First-principles data

Q: What does RPBE//rev-vdW-DF2 give for SiH3SiH2SiH2 adsorbed on Si-terminated IrSi(011) (axes b < a < c) with 8.9 Cl per nm² adsorbed beforehand (A = 1.57 nm²) (remark: the same calculation in rev-vdW-DF2 missed its lab check on clean surfaces; an adsorbate has partly split; an adsorbed state may be short-lived)?
A: The adsorption energy difference from the bare surface (positive if weaker) is 1.56 eV.

Q: What does r²SCAN give for an O atom (bonded to 3 In; to 4 In without the defect; 2.40 Å from the defect) at an O vacancy holding one H (charge -1; as H on metal; the missing O was bonded to 4 In; nearest metals In at 1.7 Å, In at 2.3 Å, In at 2.4 Å, In at 2.7 Å and In at 3.2 Å) in a-In-Ga-O (cation ratio In:Ga = 3:1) (remark: such values missed their lab check; a learned potential made the glass; it may ionize in a larger cell; metals trap two of the electrons, and in HSE06 such forms are almost never as stable as charge +1)?
A: The ¹⁷O quadrupolar coupling constant C_Q is 3.56 MHz and the quadrupole asymmetry parameter η is 0.48.

Q: What does r²SCAN give for hydrogen-occupied oxygen vacancy (one H) in a-In-Hf-Zn-O, metal atomic ratio In:Hf:Zn = 3:1:2 (total charge +1, r(H–In) = 1.85 Å, r(H–Hf) = 2.10 Å, r(H···O) = 2.44 Å to the nearest O) (remark: a learned potential made the glass; this method's wavenumbers just missed their lab check)?
A: The highest H vibrational frequency in the harmonic approximation is 1620 cm⁻¹ and the Bader charge of H is -0.54 e.

Q: What does binary-encounter-Bethe (BEB) theory on G0W0 levels//ωB97X-D3(BJ) give for gaseous BMe3(NMe3) (name: trimethyl(trimethylamine)boron) (remark: not checked against measurements)?
A: The total electron impact ionisation cross-section at 70 eV is 24.0 Å², the total electron impact ionisation cross-section at 100 eV is 23.2 Å², the total electron impact ionisation cross-section at 200 eV is 18.2 Å², the total electron impact ionisation cross-section at 500 eV is 10.5 Å² and the total electron impact ionisation cross-section at 1000 eV is 6.35 Å².

Q: What does r2SCAN+rVV10//rev-vdW-DF2 give for Al(CH3)2Cl* → Al(CH3)Cl* + CH3* on Al-terminated Al3Ti(110) with 3.6 N(CH3)2 nm⁻² preadsorbed (A = 1.4 nm²) (remark: the same calculation in rev-vdW-DF2 missed its lab check on clean surfaces' barriers; the layer rearranges into a higher form than its reference, and a lower one may exist; no saddle, as the path falls straight to the products)?
A: The top of the proposed energy profile, with the gas-phase reactant as the zero of energy is -0.48 eV.

Task: estimate the TASK result for P substituting for In near the pseudomorphic In0.5Ga0.5As/InP(001) interface (6.8 Å deep in InP, measured from interface 1, 4-fold coordinated by P) (remark: one site in one model; the same calculation in HSE06 missed its lab check).
Answer: +2/+1 CTL relative to the In0.5Ga0.5As VBM 0.42 eV and +1/0 CTL relative to the In0.5Ga0.5As VBM 0.55 eV

Q: What does RPBE//r2SCAN+rVV10 give for the reaction Cl(g) → Cl(surface) on (100) surface of Si0.5Ge0.5, reconstructed p(2×2) with buckled dimers and initially bare, after adsorbing 4.9 Cl per square nanometre (cell area 1.23 nm²) (remark: r2SCAN+rVV10 missed its lab check on metals; one random arrangement of the alloy)?
A: The coverage-averaged reaction energy, 0 → this coverage is -3.35 eV.

Q: What does harmonic transition-state theory on rev-vdW-DF2 give for dissociation of adsorbed HCl into Cl* and H* on Ir(111) at a Cl precoverage of 7.8 nm⁻² (A = 1.03 nm²) (remark: this method missed its lab check on clean surfaces' barriers; the search may have missed a lower arrangement of the layer)?
A: The log₁₀ of the forward rate constant k_f (s⁻¹) at 200 °C is 5.8, the log₁₀ of the forward rate constant k_f (s⁻¹) at 300 °C is 6.8, the log₁₀ of the forward rate constant k_f (s⁻¹) at 400 °C is 7.5, the log10 of the reverse rate constant in s⁻¹ at 300 °C, per site at unit coverages is 8.4 and the log₁₀ of the reaction probability per gas-surface collision at 300 °C, without blocking by the layer is -5.8.